Calculated properties

Q: What does SevenNet-0 (machine-learned potential) give for Hf3VN in Pm-3m?
A: The bulk modulus B_0 is 164 GPa.

Task: estimate the HSE result for RuAuZn2 in Fm-3m.
Answer: bulk modulus B_0 170 GPa

Task: estimate the MACE-MPA-0 (machine-learned potential) result for SrNiP in P-6m2.
Answer: bulk modulus B_0 72 GPa

Task: estimate the GGA-PBEsol result for InGa2Si in Pmmm.
Answer: bulk modulus B_0 59 GPa

Q: What does PET-OMat-S+D3(BJ) (machine-learned potential) give for Al3GaSe2S2 in Pm?
A: The bulk modulus B_0 is 31 GPa.

Task: estimate the GGA-PBEsol result for Be2Cd2STe3 in Pmm2.
Answer: bulk modulus B_0 55 GPa

Q: What does GGA-PBEsol give for RbKNaAs in F-43m?
A: The bulk modulus B_0 is 18 GPa.

Task: estimate the rVV10 result for Sn3Te2I2 in C2/m.
Answer: bulk modulus B_0 22 GPa